| Compound | Symmetry | System | Method | Remark | Result |
|---|---|---|---|---|---|
| Co-site Si at the Σ11 symmetric tilt grain boundary with (113) boundary plane and [1-10] tilt axis in fluorite CoSi$_2$ | - | one antisite atom per 0.94 nm² | r²SCAN | not checked against measurements; the host has moments that may be an artifact; the fracture surfaces are metastable | Rice-Wang Δ(2γ_int) per antisite atom, negative if embrittling, for the as-cleaved site of the antisite atom -1.21 eV; change in the work of separation per area (antisite atom left where the cleavage finds it) -0.21 J/m²; free-surface segregation energy from a substitutional site in bulk CoSi2 (negative if bound) (antisite atom left where the cleavage finds it) -1.10 eV |
| Zn-doped InAs (F-43m, 6.6×10²⁰ cm⁻³, 3.7% of In sites substituted) | - | periodic array of neutral dopants, at the undoped r2SCAN+rVV10 lattice, no spin-orbit coupling | HSE06 on r²SCAN geometries | not checked against measurements | hole–dopant coupling strength (RMS matrix element × cell volume, Δk = 0.60 Å⁻¹, 0.28 eV from the VBM) 12 eV Å³ |
| polar orthorhombic (Pca21) Hf$_{0.5}$Zr$_{0.5}$O$_2$ with Te on 12.5% of the cation sites | - | stress-free, one quasi-random Hf14Zr14Te4O64 cell, uniform polarization reversal with the polar and spacer layers swapping roles | r²SCAN+rVV10 | this method missed its lab check; another path to the same state is lower; real films switch at far lower fields | homogeneous-switching coercive field from the path's steepest slope, forward 18.2 MV/cm; ideal coercive field from the steepest point of the switching energy profile, backward 15.8 MV/cm |
| orthorhombic TiSi$_2$ | Fddd, orthorhombic | off-center F on the Ti site, with a the shortest axis and c the longest | r²SCAN + defect scattering theory | not checked against measurements | orientationally averaged specific residual resistivity (dilute limit) 36.1 μΩ cm per at.%; residual resistivity increase per at.% of defects along [100], dilute limit 32.9 μΩ cm per at.%; b-axis residual resistivity per atomic percent in the dilute limit 36.9 μΩ cm per at.%; out-of-plane (c-axis) residual resistivity per at.%, dilute limit 38.4 μΩ cm per at.% |
| aqueous equilibrium C3H12N2²⁺ ⇌ C3H11N2⁺ + H⁺ | - | ligand, in any protonation state: 1,3-diaminopropane | r²SCAN-D4/SMD//B3LYP-D4 with no outer waters and a literature proton hydration energy | the same calculation in ωB97M-V/SMD missed its lab check; the method's mean absolute error on like measurements is 3.4 log units | acidity constant pK_a at 25 °C 6.9 |
| tetragonal ordered Ge$_{0.25}$Si$_{0.75}$ | P-4m2, tetragonal | $\mathrm{K_{Si}}$ center, an ordered alloy, on the 2g site with 2 Si + 2 Ge neighbours at a mean 2.38 Å | HSE06 | may be too deep; this method missed its lab check | (+1/0) defect level above the top of the valence band 0.19 eV; (+1/0) defect level below the bottom of the conduction band 0.73 eV |
| rhombohedral ZnInGaO$_4$ | R3m, rhombohedral | Zn vacancy, ordered model, charge -2, no free-carrier scattering, 1e20 defects/cm³, averaged over directions | r²SCAN + T-matrix and Boltzmann transport | this method missed its lab check on dopants that give free carriers; the defect's scattering is probably a little low; the real, disordered material conducts heat much less well; a lower structure may have been missed; this charge state may not be the stable one | κ$_{ph}$ at T = 200 K 28.6 W/m·K; κ$_{ph}$ at T = 400 K 13.8 W/m·K; κ$_{ph}$ at T = 600 K 9.29 W/m·K |
| alpha-Al$_2$O$_3$ | R-3c, rhombohedral | ($\mathrm{C_{O}}$–$\mathrm{H_{i}}$) defect complex, in its lowest form at each charge | HSE06 | not checked against measurements | relaxation volume ΔV$_{rel}$ of the 0 charge state 6.5 Å3 |
| tetragonal NbP | I4$_1$md, tetragonal | freestanding [100]-oriented nanowire, 0.78 nm in diameter,, 10 atoms per repeat, as Nb5P5, 300 K, current along the wire, by projection on atomic spheres | r²SCAN | - | relative contribution of under-coordinated atoms to the ballistic conductance 92.0 % |
| diamond cubic Si | Fd-3m | Nb on Si's site, charge -1, spin 1, about Td symmetry, nucleus: Si with 4 Si at 2.34 to 2.36 Å, 3.89 Å from the atom with the most spin, mean of 12 alike | DD-PBE0 on HSE06 geometries | the isotropic part lacks core polarization | Fermi-contact hyperfine coupling a for silicon-29 -24.1 MHz; ²⁹Si anisotropic hyperfine parameter b (with A∥ = a + 2b) -0.67 MHz |
| vapor-phase ligand metathesis of TaF$_5$ with BCl$_3$ giving TaClF$_4$ and BCl$_2$F | - | - | ωB97M-V//ωB97X-D3(BJ) | not checked against measurements | singlet TS enthalpy at 298 K with respect to the isolated reactants (step 2 of 2) -32.6 kJ/mol |
| zinc blende GaN with Lu on 16.7% of the cation sites | - | stress-free, one quasi-random Ga40Lu8N48 cell | r²SCAN+rVV10 | not checked against measurements | unit-cell edge length a 4.590 angstrom |